First-principles data

- amorphous multicomponent oxide with In, Ga and Zn cations in a mole ratio of 4:1:1, In atom (with a share of the trapped electrons; neighbours O at 2.11, 2.18 and 2.20 Å; nearest metal In at 2.77 Å; 2.84 Å from the defect) at interstitial H (charge -1; as a hydroxyl; nearest metals Ga at 2.5 Å, Ga at 2.5 Å, In at 2.6 Å, In at 2.7 Å and In at 2.8 Å): HSE06 on r²SCAN geometries (remark: such values missed their lab check, which had only other elements; a learned potential made the glass; the structure isn't a minimum in HSE06; metals trap two of the electrons, and in HSE06 such forms are almost never as stable as charge +1) ¹¹⁵In quadrupolar coupling constant C_Q 307 MHz, quadrupolar asymmetry parameter η_Q 0.39
- 4H-SiC, complex of a substitutional Mg impurity at the Si site and a substitutional P impurity at the C site, 4H polytype, charge 0, spin 1/2, on the quasi-cubic site of C and the quasi-cubic site of Si, about Cs symmetry, nucleus: C with 3 Si at 1.81 to 1.82 Å and 1 Mg at 2.03 Å, 3.56 Å from the atom with the most spin, mean of 2 alike: HSE06 A(¹³C) principal value (smallest in magnitude) -0.72 MHz, middle principal component of the carbon-13 HFC tensor (ordered by magnitude) -0.95 MHz, principal ¹³C hyperfine coupling constant of largest magnitude 8.90 MHz, part of the ¹³C hyperfine constant a_iso due to core-electron spin polarization -3.50 MHz
- clean m-HfO₂(001), N atom (bonded to N, and to Hf of the surface) of intact adsorbed N2, surface concentration Γ = 0.95 nm⁻²: PBEsol ΔSCF on r²SCAN+rVV10 geometries (remark: not checked against measurements; the surface is metastable, as it has a lower form; less sure, as electrons probably drifted into a level that the hole pulls down) N 1s binding energy shift relative to N bonded to N in gas-phase N₂ -1.64 eV
- parallel-stacked MgBr₂ (top)/SnSe₂ (bottom) bilayer in the AbC BcA configuration, stacking sequence read from the bottom up, capital letters denote anions, lattice-matched by strain: LDA (remark: not checked against measurements) theoretical bandgap energy 0.7 eV
- adlayer of Cp on Al/Cu-terminated η2-CuAl(001) (axes b < c < a), supercell area of 1.48 nm²: RPBE//rev-vdW-DF2 (remark: not checked against measurements) integral formation energy per adsorbate at 4.7 nm⁻², CH₄(g)/H₂(g) references 7.23 eV
- gas-phase reaction H2O + SiCl(OSiH3)3 → HCl + Si(OH)(OSiH3)3, second reactant: a molecular model of a chloride; surface modeled: silica: ωB97M-V//ωB97X-D3(BJ) (remark: not checked against measurements) free enthalpy of reaction Δ_rG at 100 °C and 1 bar -14.6 kJ mol⁻¹, free enthalpy of reaction Δ_rG at 200 °C and 1 bar -15.2 kJ mol⁻¹, free enthalpy of reaction Δ_rG at 300 °C and 1 bar -16.0 kJ mol⁻¹, free enthalpy of reaction Δ_rG at 400 °C and 1 bar -16.9 kJ mol⁻¹
- freestanding (100)-oriented cubic fluorite CeO₂ (Fm-3m) film 6 cation layers thick, HCl uptake: 1 per 29 Å² per face: r²SCAN+rVV10 (remark: not checked against measurements) surface stress f along the 5.43 Å cell axis (f > 0 for tension) -1.79 N/m, in-plane surface stress normal to the 5.43 Å lattice vector (positive = tensile) -1.36 N/m, absolute off-diagonal component of the surface stress tensor, with one axis along the 5.43 Å cell edge 0.00 N/m
- alpha-quartz SiO₂ (space group P3₂21), complex of a substitutional Mg impurity at the Si site and a Li interstitial, charge +1, spin 1, about C2 symmetry, nucleus: O with 2 Si at 1.60 to 1.63 Å, 2.5 Å from the atom with the most spin, mean of 2 alike: HSE06 (remark: the ground state is unsure) principal component of A(¹⁷O) with the smallest absolute value 0.80 MHz, ¹⁷O principal hyperfine coupling constant (middle by magnitude) 0.94 MHz, oxygen-17 hyperfine interaction tensor eigenvalue farthest from zero -17.0 MHz, core-polarization contribution to the ¹⁷O isotropic hyperfine coupling constant 4.77 MHz
- an antiparallel bilayer of WSi2N4 on MoSi2N4 sliding from AbBcBbA BaAcAaB to AbBcBbA CbBaBbC stacking, sites lettered from the bottom, anions in capitals, strained to a common lattice: optB86b-vdW (remark: not checked against measurements) peak interlayer shear stress (out of AbBcBbA BaAcAaB stacking) 1110 MPa
- vacancy-containing Hf₀.₅Zr₀.₅O₂, antipolar o-phase (Pbca), 3.12% of O lattice sites unoccupied without compensation, on a (111) polar-phase template at +2% epitaxial strain, in its own energetically favored orientation, one Hf₁₆Zr₁₆O₆₂ quasirandom configuration: LDA (remark: not checked against measurements) relative energy (polar Pca2_1 film = 0) -11.2 meV per formula unit
- rhombohedral GeTe (space group R3m), polar rhombohedral structure, in compression along [2-1-10], other stresses relaxed: r2SCAN elastic strain energy per atom under a compressive strain of 0.8% 0.3 meV/atom, elastic strain energy per atom under a compressive strain of 2% 2.2 meV/atom, elastic strain energy per atom under a compressive strain of 4% 8.7 meV/atom, elastic strain energy per atom under a compressive strain of 6% 18.7 meV/atom, elastic strain energy per atom under a compressive strain of 8% 32.5 meV/atom, elastic strain energy per atom under a compressive strain of 10% 51.4 meV/atom
- isolated Bi adatom on Ni(100): RPBE (remark: the same calculation in r2SCAN+rVV10 missed its lab check on metal adatoms) adatom binding energy relative to the free atom (negative = bound) -3.586 eV
- MoSi₂, [11̄0] step on the (110) surface, unreconstructed single-height step, C11b lattice, vicinal (3 3 2̄) slab with 11.7 Å terraces, edge termination ranked second in PBEsol energy at midway μ, least coordinated atom Si (5 neighbours), no excess or deficit of atoms: PBEsol (remark: such dipoles came out smaller than the few measured ones) electric dipole moment of one repeat length of step (positive for work function change ΔΦ < 0) -0.240 D
- amorphous InGaZnO₄ quenched at 3 K/ps, Zn atom (with a share of the trapped electrons; neighbours O at 1.98, 2.06 and 2.13 Å; nearest metal Ga at 2.44 Å; 1.72 Å from the defect) at an O vacancy holding one H (charge -1; as H on metal; the missing O was bonded to 2 Ga and 2 Zn; nearest metals Ga at 1.6 Å, Zn at 1.7 Å, Zn at 2.0 Å, Ga at 2.5 Å and Zn at 3.4 Å): HSE06 on r²SCAN geometries (remark: such values missed their lab check; a learned potential made the glass; it may ionize in a larger cell; metals trap two of the electrons, and in HSE06 such forms are almost never as stable as charge +1) zinc-67 quadrupolar coupling C_Q 21.0 MHz, quadrupolar asymmetry parameter η_Q 0.12
- a-GaZnO (Ga:Zn = 2:1), Ga atom (bonded to 4 O at 1.82 to 1.87 Å), pristine, quenched model 3: HSE06 on r²SCAN geometries (remark: such values missed their lab check; a learned potential made the glass) quadrupole interaction constant C_Q of the ⁷¹Ga nucleus -11.8 MHz
- a-InGaO (In:Ga = 1:5), Ga atom (bonded to 4 O; 3.87 Å from the defect) (the lower in shift of 2 such) at an O vacancy (charge +2; the missing O was bonded to 3 Ga; nearest metals Ga at 1.8 Å, Ga at 1.9 Å, Ga at 3.3 Å, Ga at 3.5 Å and Ga at 3.6 Å): r2SCAN (remark: not checked against measurements; a learned potential made the glass; includes a lasting rearrangement of the glass; without the cell's charged background, about 0.2 eV higher per unit of positive charge; with the core hole its sign may differ) initial-state ΔBE(Ga 1s) vs. the Ga mean in the defect-free film -0.19 eV, Ga 1s binding energy shift without final-state effects, relative to the same atom in the absence of the defect -0.28 eV